Li$_2$CdSiSe$_4$ [I$\bar{4}$, No. 82], [100] axis strained uniaxially by -0.8%
functional: PET-OMat-S (machine-learned potential)
remark: without LO-TO splitting
highest phonon wavenumber at q = 0 (without LO–TO splitting): 398 cm-1